First-principles data

Ti2NiAl (space group #123) by r2SCAN => volume-normalized absorption cross section of a small nanosphere in water (400–700 nm) 13 μm²/μm³, volume-normalized absorption cross section of a small nanosphere in water (700–1350 nm) 5.1 μm²/μm³
FePd2Te2 (space group #72) by r2SCAN => formation energy per atom -0.23 eV/atom
Na2CdTeS (space group P3m1) by r2SCAN+rVV10 => shortest Cd–S bond length 2.53 angstrom, shortest Na–S bond length 2.69 angstrom, shortest Cd–Te bond length 2.88 angstrom
BaMn2Ge2 (space group #139) by r2SCAN (remark: metallic, and in good metals electrons carry most of the heat) => Wiedemann–Franz estimate of the electron thermal conductivity in PBEsol at 300 K 9.3 W/(m·K), ratio of bulk modulus to shear modulus 1.24, speed of longitudinal sound waves 4.48 km/s, transverse speed of sound 2.79 km/s, v_m 3.08 km/s, θ_Debye 327 K, amorphous limit of the lattice thermal conductivity 0.71 W/(m·K)
ErCoIn5 (space group #123) by r2SCAN => lightness (L*) 84, redness (a*) -4, b* 2, metric chroma C*_ab 5
CaGeSe2 (space group #26) by r2SCAN => cell volume per atom 23.9 Å³ per atom
TiPd3 (space group #194) by r2SCAN => mean Bader basin volume V_Bader of Ti 9.6 Å^3, mean Bader basin volume V_Bader of Pd 16.5 Å^3
La2PdAu4Ga3 (space group #115) by r2SCAN => interband contribution to ε_2 at 3 eV 8.3, interband contribution to ε_2 at 5 eV 7.8
SrLaPd4Sn2 (space group #187) by r2SCAN => unscreened plasma frequency 5.19 eV, square root of the mean-square Fermi velocity 6.70 ×10⁵ m/s, figure of merit ρ_0λ 13.2 ×10⁻¹⁶ Ω m², smallest principal plasma frequency 2.91 eV, ħω_p (max) 6.02 eV, resistivity–mean free path product along the best axis 10.3 ×10⁻¹⁶ Ω m²
ScAu2Zn2Ga (space group #164) by r2SCAN => Sc 3d orbital occupancy per atom 2.1, scandium 3d band centre (filled states only, Fermi level at zero) -2.32 eV, Au 5d orbital occupancy per atom 9.7, gold 5d band centre (filled states only, Fermi level at zero) -5.25 eV, Zn 3d orbital occupancy per atom 10, zinc 3d band centre (filled states only, Fermi level at zero) -7.80 eV
SrAl2O4 (space group C2) by r2SCAN shifted to the HSE06 gap => n(589 nm) at 28° from c 1.64, n_b(589 nm) 1.64, principal refractive index at 589 nm (32° from a) 1.65; vs measured: SrAl2O4 (P21): refractive index = 1.663 (at 589 nm, greatest principal value)
Ca2Zn2GeSi (space group P-6m2) by r2SCAN (remark: metallic, and in good metals electrons carry most of the heat) => ratio of bulk modulus to shear modulus 1.24, speed of longitudinal sound waves 5.47 km/s, transverse speed of sound 3.41 km/s, v_m 3.76 km/s, θ_Debye 404 K, amorphous limit of the lattice thermal conductivity 0.89 W/(m·K)